According to r²SCAN, the NiPdCo4(11-20) surface (space group P-6m2, no. 187) (7.6 Å film) has a surface formation energy of 2.2 J/m2.
At the B1WC level, Cu_{Mn} in Rh2MnS4 (space group I41/amd, no. 141) (1 in 4) shows a calculated largest energy gap near the Fermi level of 1.040 eV, a calculated energy of the lowest unoccupied state relative to the highest occupied state of 0.000 eV, a net spin magnetic moment per cell of 4 μ_B and a largest on-site spin moment of 4.258 μ_B.
According to GGA-PBEsol, Vac_{Au}[0] in Bi2AuPt (space group R-3m, no. 166) (28-atom cell) has an electronic DOS in a window of about ±0.4 eV centered on the Fermi energy of 0.439 states/eV per atom.
According to GGA-PBEsol, GaAu5Sc6 (space group Cmmm, no. 65) has an enthalpy of formation of -0.8 eV per atom.
According to sX-LDA, the (100) surface of Cd2ZnSeTe2 (space group Cmc21) (13.2 Å film) has a calculated E_g of 1.9 eV.
According to MACE-MPA-0 (machine-learned potential), Al3Ir6Nb2Si (space group I4mm, no. 107) has an enthalpy of formation of -0.8 eV per atom.
At the r²SCAN level, Co4B6O13 (space group I-43m) (remark: not the ground state) shows a calculated largest energy gap near the Fermi level of 1.741 eV and a calculated energy of the lowest unoccupied state relative to the highest occupied state of 1.741 eV.
According to HSE06, Ni_{Ti}[0] in NiWTi2 (space group P4/mmm, no. 123) (32-atom cell, from the pure elements) (remark: doubtful: it includes the strain energy of another functional's geometry) has a formation energy E_f of 1.1 eV.